Calculated properties

| compound | system | functional | remark | result |
|---|---|---|---|---|
| a-SiO2 surface, OH coverage 4.1 nm⁻² | reaction O-SiMe2(NMe2)* + H2O → O-SiMe2(OH)* + HNMe2 (co-reactant's ligand exchange; following O-H* + SiMe2(NMe2)2 → O-SiMe2(NMe2)* + HNMe2; the grafted Si is bonded to one O of the surface), cell cross-section 1.45 nm² parallel to the surface | rev-vdW-DF2//r²SCAN+rVV10 | not checked against measurements; one patch of a glass that a learned potential made | E_ads before reaction (negative = bound) -0.54 eV; overall reaction energy, from separated reactants to separated products -0.38 eV; energy of the adsorbed products relative to the separated reactants, before desorption -0.69 eV; ΔE_des of the gaseous product 0.31 eV |
| gas-phase EI fragmentation pathway SiH3(NiPr2) + e⁻ → [SiH3]⁺ + NiPr2 + 2e⁻ | - | CCSD(T)//ωB97X-D3(BJ) | not checked against measurements | thermochemical onset at 0 K 11.85 eV |
| the gas-phase reaction Al(CH3CH(CH3)O)(CH3)2 + HOSiH2OSiH2OH → Al(OSiH2OSiH2OH)(CH3)2 + CH3CH(CH3)OH | path: proton relay through the neighboring OH; second reactant: a molecular model of a pair of neighbouring silanols; surface modeled: silica | transition-state theory with Eckart tunneling on r²SCAN-D4//ωB97X-D3(BJ) | not checked against measurements; in ωB97M-V at 300 °C it's limited by collisions, so only an upper bound; the direct proton transfer may be lower; overstated, as the saddle lies below the reactants | decadic logarithm of the reaction rate constant in cm³ per molecule per second at 100 °C in the high-pressure limit -9.5; decadic logarithm of the reaction rate constant in cm³ per molecule per second at 200 °C in the high-pressure limit -9.5; decadic logarithm of the reaction rate constant in cm³ per molecule per second at 300 °C in the high-pressure limit -9.4; decadic logarithm of the reaction rate constant in cm³ per molecule per second at 400 °C in the high-pressure limit -9.6 |
| gas-phase dissociative electron attachment e⁻ + SnEt2Cl2 → SnEtCl2⁻ + C2H5 | - | ωB97M-V//ωB97X-D3(BJ) | not checked against measurements | thermochemical onset at 0 K -0.37 eV |